First-principles data

We ran HSE06 on an isolated sheet of aluminum monophosphide and found that its EA is 2.60 eV. When W3Ag (Cmmm) is calculated with PBEsol, the volumetric mass density is 17.20 g/cm3, the average nearest-neighbour interatomic distance is 2.710 angstrom, the a-axis lattice constant is 3.184 angstrom, the lattice constant b is 4.387 angstrom, the cell length c is 9.116 angstrom and the average nearest-neighbor distance at the 8-coordinate Ag site is 2.776 angstrom.